Calculated properties

With HSE06 on r²SCAN geometries, we obtain for C2/m β-Ga$_2$O$_3$ with 1.67% F substitution on the O sublattice (9.5×10²⁰ dopants/cm³) (neutral dopant in a periodic supercell, site coordinated by 3 Ga (1 tetrahedral), undoped r2SCAN lattice parameters, C$_s$ site symmetry, without SOC) (remark: this method missed its lab check; another form is close in energy, and other methods may prefer it) a theoretical doped-minus-undoped band gap difference using the host-like band edges of -0.155 eV.

With r2SCAN meta-GGA, we obtain for Si$_3$Ge (space group P-4m2) in which Sn replaces 2.08% of the Ge atoms (2.5×10²⁰ cm⁻³) (ordered-alloy model without spin-orbit coupling, periodic arrangement of neutral dopant atoms, undoped bulk r2SCAN cell dimensions) (remark: the same calculation in HSE06 missed its lab check) a theoretical doped-minus-undoped band gap difference using the host-like band edges of -0.011 eV.

Calculations on heavily boron-doped InAs (F-43m, 1.1×10²¹ dopant atoms/cm³ on 6.25% of the indium sites) (without spin-orbit coupling, r2SCAN+rVV10 cell size and shape kept as before doping, periodically spaced neutral dopants) with TASK on r²SCAN geometries (remark: the same calculation in HSE06 missed its lab check) yield a theoretical doped-minus-undoped band gap difference using the host-like band edges of -0.251 eV.

Calculations on hafnium-doped R3m InGaZnO$_4$ with a dopant concentration of 1.4×10²¹ cm⁻³ (11.1% of the zinc sites) (ordered uncharged dopants in a crystal with separate gallium and zinc layers, r2SCAN-optimized lattice of the undoped material, spin-orbit effects ignored) with LAK on r²SCAN geometries (remark: the same calculation in HSE06 missed its lab check) yield a theoretical doped-minus-undoped band gap difference using the host-like band edges of 0.149 eV.